DFT results

| Formula | Symmetry | Case | Theory | Remark | ω_max(Γ) [cm-1] |
|---|---|---|---|---|---|
| CaAgSb | P63mc | - | DFT-PBEsol | without LO-TO splitting | 219 |
| InBN2 | P-4m2 | at 3 GPa | DFT-PBEsol | without LO-TO splitting | 892 |
| Hg4Se3S | No. 38 | under 2 GPa pressure | DFT-PBEsol | without LO-TO splitting | 259 |
| Pt5Cu | P-62m | - | hybrid DFT (HSE06) | without LO-TO splitting | 180 |
| PdNiSn4 | No. 123 | - | DFT (r2SCAN) | without LO-TO splitting | 170 |
| GaAl3N3P | No. 38 | under 6 GPa pressure | DFT (r2SCAN) | without LO-TO splitting | 640 |
| KLuO2 | No. 166 | - | SevenNet-l3i5 (machine-learned potential) | without LO-TO splitting | 496 |
| CaRhNiPb2 | No. 119 | - | DFT (r2SCAN) | without LO-TO splitting | 192 |
| RuSn | No. 221 | - | PET-OMat-S (machine-learned potential) | without LO-TO splitting | 156 |
| Sn4TiS4Se6 | P3m1 | +2.25% biaxial strain in the (0001) plane, other dimensions held | r2SCAN+D3(BJ) | without LO-TO splitting | 322 |
| Rh4Ni | No. 71 | - | hybrid DFT (HSE06) | without LO-TO splitting | 237 |
| HfRu2Si2 | I4/mmm | - | DFT-PBEsol | without LO-TO splitting | 522 |
| BaScSiF | No. 129 | - | DFT (r2SCAN) | without LO-TO splitting | 318 |
| FePd2Cu | P4/mmm | +0.75% uniaxial strain along [001] | hybrid DFT (HSE06) | doubtful: the cells may be in different spin or electronic states, so their differences needn't come from the stated change; without LO-TO splitting | 231 |
| Ir4P4Te3S | R3 | +1.5% biaxial strain in the (0001) plane | MACE-MPA-0 (machine-learned potential) | without LO-TO splitting | 356 |
| TiCoAg | I4mm | - | DFT-PBEsol | without LO-TO splitting | 274 |
| Ag2TeI4 | No. 87 | -0.8% biaxial strain parallel to (100) | hybrid DFT (HSE06) | without LO-TO splitting | 132 |
| Ba2AgAu | P3m1 | - | DFT-PBEsol | without LO-TO splitting | 104 |
| WHfMo2S8 | No. 187 | - | rVV10 | without LO-TO splitting | 427 |
| InB4N2As3 | No. 160 | - | SevenNet-0 (machine-learned potential) | without LO-TO splitting | 977 |
| ScCuSi | No. 194 | +0.8% biaxial strain parallel to (0001) | PET-MAD-S 1.6 (machine-learned potential) | without LO-TO splitting | 353 |
| yttrium pyrogermanate | No. 12 | - | PBEsol+SOC | without LO-TO splitting | 934 |
| Cu2In2STe3 | No. 5 | - | DFT-PBEsol | without LO-TO splitting | 293 |
| Zn5S2SeTe2 | No. 8 | -2% biaxial strain parallel to (001) | Stillinger-Weber (force field) | without LO-TO splitting | 441 |
| ZrPtS3Te | No. 156 | - | r2SCAN+rVV10 | without LO-TO splitting | 335 |
| Ti4N5 | No. 87 | - | DFT-PBEsol | without LO-TO splitting | 635 |
| CaZnGa2Al | I-4m2 | +3% biaxial strain in the (001) plane | hybrid DFT (HSE06) | without LO-TO splitting | 260 |
| NaLaAuSb | No. 216 | - | PET-OMat-S (machine-learned potential) | without LO-TO splitting | 152 |
| In5AlAs2Sb4 | No. 156 | using the Ga5AlAs2Sb4 cell parameters | MACE-MPA-0 (machine-learned potential) | without LO-TO splitting | 353 |
| Cs2Rb3LiF6 | No. 5 | - | DFT-PBEsol | without LO-TO splitting | 410 |
| CsAgAsCl6 | No. 5 | - | SevenNet-l3i5 (machine-learned potential) | without LO-TO splitting | 278 |
| LaTiBiO6 | P312 | - | DFT (r2SCAN) | without LO-TO splitting | 643 |